When a fluorine-on-oxygen substitution (FO) in Sr₆Sc₂Al₄O₁₅ [C2, monoclinic] (site 4c at 0.07 0.61 0.69) is calculated with r2SCAN with HSE06 band edges (remark: further charges may be stable), the (1+/1-) thermodynamic transition level above the valence band edge is 4.84 eV and the (1+/1-) thermodynamic transition level below the conduction band edge is 0.94 eV.

We ran r²SCAN on the (01-12) facet of Ba₂SrWO₆ [R-3, rhombohedral] (outermost layer O, subsurface 2 Ba, from the bulk band edges) and found that its electron affinity is 0.95 eV.

We ran HSE06 on an oxygen-on-fluorine substitution (OF) in hexagonal tungsten bronze-type AlF₃ (site 4c at 0 0.03 0.25) and found that its (1+/0) thermodynamic transition level above the valence band edge is 1.65 eV, its (1+/0) thermodynamic transition level below the conduction band edge is 8.61 eV, its (0/1-) thermodynamic transition level above the valence band edge is 5.09 eV and its (0/1-) thermodynamic transition level below the conduction band edge is 5.17 eV.

When the (010) surface of CsVF4 [P2/c] (ending in Cs over Cs and 4 F) is calculated with r2SCAN+U, the direction-averaged surface stress (tensile positive) is -0.6 N/m.

We ran r2SCAN+rVV10 with HSE06 band edges on a hydrogen interstitial defect (Hᵢ) in ScSiSe₃ [R-3, rhombohedral] and found that its 300 K emission peak width (FWHM) for capture of a CBM electron by the 0 charge state is 0.37 eV.

We ran r²SCAN on the (011) facet of Y₆GaAl₂ [Immm, orthorhombic] (outermost layer half a plane of Ga, subsurface YAl) and found that its displacement of surface gallium atoms away from the middle of the slab is -0.70 Å.

We ran r2SCAN+rVV10 on Cu₂CdSnTe₄ [I-42m, tetragonal] and found that its theoretical E_g^dir is 0.19 eV and its theoretical E_g (with SOC) is 0.00 eV.

We ran r2SCAN+rVV10 with HSE06 band edges on a selenium-on-bromine antisite (SeBr) in Ba₂AsSe₃Br [Pnma, orthorhombic] (remark: further charges may be stable) and found that its (0/1-) thermodynamic transition level above the valence band edge is 0.48 eV and its (0/1-) thermodynamic transition level below the conduction band edge is 2.11 eV.

When an indium-on-copper antisite (InCu) in CuInW₂O₈ [C2/c, monoclinic] is calculated with HSE06 (remark: further charges may be stable), the (2+/1+) thermodynamic transition level above the valence band edge is 1.15 eV and the (2+/1+) thermodynamic transition level below the conduction band edge is 0.53 eV.

We ran r2SCAN with HSE06 band edges on a nitrogen monovacancy (VN) in CaCN₂ [R-3m, rhombohedral] (in the growth that favours it most) and found that its defect formation energy at the valence band maximum (q = +1) is -1.70 eV, its defect formation energy at the valence band maximum (q = 0) is 1.99 eV, its defect formation energy at the valence band maximum (q = -1) is 6.28 eV, its defect formation energy at the valence band maximum (q = -2) is 11.31 eV and its defect formation energy at the valence band maximum (q = -3) is 16.61 eV.

We ran r2SCAN with HSE06 band edges on a chlorine-on-oxygen substitution (ClO) in CaPt₃O₆ [Cmmm, orthorhombic] (site 8p at 0.21 0.37 0, in the growth that favours it most) (remark: further charges may be stable) and found that its defect formation energy at the valence band maximum (q = +1) is 2.64 eV.

When a fluorine-on-oxygen substitution (FO) in Li₈PbO₆ [R-3, rhombohedral] is calculated with r2SCAN with HSE06 band edges, the luminescence band width at 300 K for capture of a hole by the defect with charge 0 is 0.75 eV.

We ran r²SCAN on the (101) facet of AgCuGa₂Se₄ [I-4, tetragonal] (outermost layer Se, subsurface Ga, Se and Ga, from the bulk band edges) and found that its electron affinity is 4.77 eV.

When Cu in dilute solid solution in ScAg₂Al [Fm-3m, cubic] is calculated with r²SCAN (remark: it replaces Ag; with a chemical potential of -0.07 eV for the replaced atom), the impurity solution energy relative to its pure element is -0.12 eV.

We ran r2SCAN+U on the (11-20) facet of La₂CoFeO₆ [R-3, rhombohedral] (outermost layer 2 O, subsurface O, from the bulk band edges) and found that its ionization potential is 6.05 eV.

When the (11-1) surface of Be2Ge2As3P [C2] (ending in BeAs over GeAs, from the bulk band edges) is calculated with r²SCAN, the ionization potential is 5.18 eV.

When AgCSO₃F₃ [R-3, rhombohedral] is calculated with r2SCAN+rVV10, the layer thickness between outermost atomic planes is 8.49 Å, the layer strain upon isolation from the bulk is 0.2 %, the d_interlayer (bulk) is 10.85 Å and the min. interlayer contact length is 2.93 Å.

When the (001) facet of K₃GeO₃(NH₂) [P-1, triclinic] (outermost layer K, subsurface K and O, from the bulk band edges) is calculated with r²SCAN, the electron affinity is -0.84 eV.

When the (001) facet of Ti₄O₅ [I4/m, tetragonal] (outermost layer Ti₄O₅, subsurface Ti₄O₅) is calculated with r²SCAN, the workfunction is 2.01 eV.

We ran r2SCAN+rVV10 on the (103) facet of BiInS₃ [Pnma, orthorhombic] (outermost layer S, subsurface 3 S, from the bulk band edges) and found that its electron affinity is 4.88 eV.

We ran r²SCAN on the (101) facet of TiRu₄Al₃ [I4/mmm, tetragonal] (outermost layer Ru, subsurface Ti) and found that its workfunction is 4.15 eV.

We ran r²SCAN on the (0001) facet of Ba₃Y₄O₉ [R32, rhombohedral] (outermost layer Y, subsurface 3 O) and found that its surface energy per unit area is 1.35 J m⁻².

We ran r2SCAN+rVV10 on Nb₂PtSe₄S₂ [C2/m, monoclinic] and found that its exfoliation energy is 22.2 meV/Å², its exfoliation energy is 77 meV per atom, its N(E_F) of the monolayer is 0.18 per eV per atom, its VB–CB overlap (monolayer) is 0.66 eV and its monolayer work function is 5.24 eV.

We ran HSE06 on the (131) surface of SrAl2SiS6 [C2/c] (ending in S over Sr, from the bulk band edges) and found that its ionization potential is 7.51 eV.

When a hydrogen interstitial defect (Hᵢ) in kermesite (Sb₂OS₂) (in the growth that favours it most) is calculated with r2SCAN+rVV10 with HSE06 band edges (remark: further charges may be stable), the defect formation energy E^f for a mid-gap Fermi level is 0.51 eV.

We ran r²SCAN on a neutral lithium monovacancy (VLi) in Li₂TaNbO₆ [R3, rhombohedral] (site 3a at 0 0 0, Li-rich) and found that its E_form is 5.58 eV.

We ran r²SCAN on the (102) facet of ZnSiN₂ [I-42d, tetragonal] (outermost layer N, subsurface Zn₂Si₂N₂, from the bulk band edges) and found that its electron affinity is 2.83 eV.

We ran r2SCAN with HSE06 band edges on La on Sr's site in SrSiO3 [Pm-3m] and found that its (1+/0) thermodynamic transition level above the valence band edge is 4.70 eV and its (1+/0) thermodynamic transition level below the conduction band edge is 0.01 eV.

When the vacancy–vacancy complex (VO–VO) in sinoite (Si₂N₂O) is calculated with HSE06 (remark: shallow levels aren't counted), the lower limit of the stable charge-state range is -2 e.

When the (210) surface of BaIn2As2 [P2/m] (ending in In over 2 In) is calculated with r2SCAN+rVV10, the displacement of surface indium atoms away from the middle of the slab is -0.65 Å.

When silver-vacancy-assisted migration of silver-site copper in Ag is calculated with r²SCAN, the barrier to long-range migration in three dimensions is 0.62 eV, the highest transition state energy for dopant hopping is 0.62 eV, the diffusional activation energy is 1.47 eV, the vacancy formation energy is 0.86 eV and the dopant–vacancy binding energy (positive for a bound pair) is 0.02 eV. As measured, Ag (fcc, Fm-3m) has an activation energy of diffusion of 46.1 kcal/mol (for Cu).

We ran r²SCAN on the (01-12) facet of ilmenite-type CaSnO₃ (outermost layer O, subsurface O and Ca) and found that its displacement of surface oxygen atoms away from the middle of the slab is -0.05 Å.